Calculated properties

When the reaction Si2H6(g) → SiH3* + SiH3* (dissociative adsorption; SiH3 goes to the Al atom and SiH3 to the As atom) at two bonded surface atoms (bare Al and bare As) on clean AlAs(110) surface (simulation cell of area 1.36 nm²) is calculated with r2SCAN+rVV10, the d(Si–Al) of the new bond in the product is 2.46 angstrom and the d(Si–As) of the new bond in the product is 2.34 angstrom.